DFT results

B substituting for Si at the coincidence interface of B20 CoSi(001) with N-terminated TiN(111), area per solute 1.15 nm², supercell with 6:15 surface cells, rotation angle 0°, in-plane strains in TiN of 1.5% and -2.4%
functional: RPBE
remark: not checked against measurements; an idealized interface, with no sites tried inside the TiN; the host has moments that may be an artifact; the interface was relaxed in a higher electronic state; the solute relaxes over 1 Å off that site
segregation energy from a substitutional site in bulk CoSi (negative if bound) (most stable site): -0.81 eV